hybrid DFT (HSE06) gives Ba2Si3O8 (P21) (+0.75% biaxial strain in the (001) plane) (remark: doubtful) a reciprocal of the direction-averaged inverse hole effective mass of 5.119 m_e.
r2SCAN+D3(BJ) predicts that C9H5N (P-1) (-0.75% biaxial strain in the (001) plane) has a reciprocal of the direction-averaged inverse hole effective mass of 3.750 m_e, a strain energy per atom of 0.076 meV per atom and an average in-plane stress (tensile positive) of -0.138 GPa.
rVV10 predicts that C16H4F10N4 (P-1) (at 4 GPa) (remark: doubtful) has a reciprocal of the direction-averaged inverse hole effective mass of 2.199 m_e.
DFT (r2SCAN) gives BiMoN3 (Ama2) (+2% uniaxial strain along [100]) a reciprocal of the direction-averaged inverse hole effective mass of 0.477 m_e, a strain energy per atom of 3.679 meV per atom and a longitudinal stress in uniaxial tension (+) or compression (−) of 3.813 GPa.
AM05 gives HfSn3O8 (C2/m) a reciprocal of the direction-averaged inverse hole effective mass of 1.594 m_e.
DFT (PBEsol) predicts that SnSiGeO6 (P1) (+2.4% biaxial strain in the (010) plane, other dimensions held) (remark: doubtful) has a reciprocal of the direction-averaged inverse hole effective mass of 4.540 m_e.
DFT (r2SCAN) predicts that Cs4RbKSb2 (P-6m2) has a reciprocal of the direction-averaged inverse hole effective mass of 1.418 m_e.
DFT (r2SCAN) predicts that Si3CSe8 (C2) has a reciprocal of the direction-averaged inverse hole effective mass of 1.133 m_e, a polycrystalline shear modulus in the Voigt-Reuss-Hill approximation of 9.05 GPa, a Young's modulus E in the Hill approximation of 23.57 GPa, a Voigt-Reuss-Hill Poisson ratio ν_VRH of 0.302 and a longitudinal wave velocity of the polycrystalline aggregate of 3.056 km s⁻¹.
DFT (LDA) predicts that CuAu-ordered In0.5Ga0.5P (P-4m2) has a reciprocal of the direction-averaged inverse hole effective mass of 0.143 m_e.
DFT (r2SCAN) predicts that InGaZnO4 (R3m) (+3% biaxial strain in the (11-20) plane) (remark: doubtful) has a reciprocal of the direction-averaged inverse hole effective mass of 1.169 m_e.
DFT (PBEsol) gives NiPbCl6 (R-3) (remark: doubtful: the gap is so narrow that the bands may be inverted) a reciprocal of the direction-averaged inverse hole effective mass of 1.187 m_e.
DFT (PBEsol) gives LaPO4 (I41/a) a reciprocal of the direction-averaged inverse hole effective mass of 2.658 m_e.
DFT (r2SCAN) predicts that scheelite LuNbO4 (+2.4% biaxial strain in the (001) plane, other dimensions held) (remark: doubtful) has a reciprocal of the direction-averaged inverse hole effective mass of 2.202 m_e.
rev-vdW-DF2 gives HfSn4Se10 (P-3m1) (+1.5% biaxial strain in the (0001) plane) (remark: doubtful: the gap is so narrow that the bands may be inverted) a reciprocal of the direction-averaged inverse hole effective mass of 0.489 m_e.
DFT (PBEsol) gives NaLuTe2 (P63/mmc) a reciprocal of the direction-averaged inverse hole effective mass of 0.295 m_e, a polycrystalline shear modulus in the Voigt-Reuss-Hill approximation of 15.58 GPa, a Young's modulus E in the Hill approximation of 40.44 GPa, a C11 of 66.12 GPa and a C12 of 19.98 GPa.
r2SCAN+rVV10 predicts that ZrTeS4 (P2/m) has a reciprocal of the direction-averaged inverse hole effective mass of 0.213 m_e.
r2SCAN+rVV10 predicts that Li2MgSnS4 (Pc) has a reciprocal of the direction-averaged inverse hole effective mass of 0.815 m_e.
r2SCAN+rVV10 predicts that PdSeBr (C2/m) has a reciprocal of the direction-averaged inverse hole effective mass of 1.644 m_e.
rVV10 predicts that COSe (R3m) (at 1 GPa) has a reciprocal of the direction-averaged inverse hole effective mass of 1.888 m_e.
DFT (r2SCAN) predicts that Li2CdGeSe2Te2 (Fmm2) (remark: doubtful) has a reciprocal of the direction-averaged inverse hole effective mass of 0.738 m_e.
EV93 gives Yb2H3Br (P-3m1) (remark: 4f levels left out) a reciprocal of the direction-averaged inverse hole effective mass of 0.277 m_e.
TASK gives InGa2AlSb4 (I-4) a reciprocal of the direction-averaged inverse hole effective mass of 0.126 m_e.
mBEEF predicts that Ca2ZrO2Se2 (I4/mmm) has a reciprocal of the direction-averaged inverse hole effective mass of 0.503 m_e.
optB88-vdW gives TlI-type SnS (+2% biaxial strain in the (010) plane) a reciprocal of the direction-averaged inverse hole effective mass of 0.160 m_e, a strain energy per atom of 7.355 meV per atom and an average in-plane stress (tensile positive) of 2.191 GPa. When unstrained SnS (orthorhombic, Pnma) is measured, the hole mass is 0.95 m_e (density-of-states).
DFT (LDA) predicts that MgPo (F-43m) has a reciprocal of the direction-averaged inverse hole effective mass of 0.212 m_e, a polycrystalline shear modulus in the Voigt-Reuss-Hill approximation of 9.10 GPa, a Young's modulus E in the Hill approximation of 25.01 GPa, a C11 of 39.72 GPa and a C12 of 29.60 GPa.
SOGGA predicts that Cs2Hg2Br2I3Cl (Pm) (-0.8% uniaxial strain along [001]) (remark: doubtful) has a reciprocal of the direction-averaged inverse hole effective mass of 2.053 m_e.
DFT (r2SCAN) predicts that Na4UO5 (I4/m) has a reciprocal of the direction-averaged inverse hole effective mass of 3.049 m_e.
r2SCAN+D3(BJ) gives C2H9N11O8 (C2/c) (at 0.5 GPa) (remark: doubtful: two programs disagree under rVV10) a reciprocal of the direction-averaged inverse hole effective mass of 5.722 m_e.
DFT (PBEsol) gives SiS2 (C2/c) a reciprocal of the direction-averaged inverse hole effective mass of 2.424 m_e.
EV93 gives LiVRhTl (F-43m) (on the lattice of LiTaRhTl) a reciprocal of the direction-averaged inverse hole effective mass of 0.361 m_e.
DFT (PBEsol) gives MgCdSe2 (P-4m2) a reciprocal of the direction-averaged inverse hole effective mass of 0.348 m_e, a polycrystalline shear modulus in the Voigt-Reuss-Hill approximation of 15.10 GPa, a Young's modulus E in the Hill approximation of 41.17 GPa, a C11 of 75.59 GPa and a C12 of 31.44 GPa.
mBJ gives KLaO2 (P63/mmc) (remark: doubtful) a reciprocal of the direction-averaged inverse hole effective mass of 2.422 m_e.